Computed values

[MACE-MPA-0 (machine-learned potential)] As4BeCdGe2 in I-4: shear modulus (Hill average) = 25.63 GPa, Young's modulus (Hill average) = 67.74 GPa, elastic constant C11 = 86.31 GPa, elastic constant C12 = 52.46 GPa, elastic constant C13 = 50.97 GPa, elastic constant C33 = 88.40 GPa
[GGA-PBEsol] CuK5P2 in R-3m: shear modulus (Hill average) = 8.58 GPa, Young's modulus (Hill average) = 22.69 GPa, elastic constant C11 = 39.35 GPa, elastic constant C12 = 17.70 GPa, elastic constant C13 = 5.51 GPa
[GGA-PBEsol] Br5RbZn2 in C2: shear modulus (Hill average) = 4.10 GPa, Young's modulus (Hill average) = 10.62 GPa, Poisson's ratio (Hill average) = 0.296, longitudinal speed of sound in a polycrystal = 1.880 km/s, transverse speed of sound in a polycrystal = 1.012 km/s
[MACE-MPA-0 (machine-learned potential)] GePt2Ru2Si3 in Pm: shear modulus (Hill average) = 67.32 GPa, Young's modulus (Hill average) = 179.2 GPa, Poisson's ratio (Hill average) = 0.331, longitudinal speed of sound in a polycrystal = 5.052 km/s, transverse speed of sound in a polycrystal = 2.541 km/s, elastic Debye temperature = 344.7 K